At the r2SCAN+rVV10 level, Rb2HgS2 (rubidium mercury sulfide) (space group I4/mmm) shows a cell volume per atom of 36.8 A^3/atom.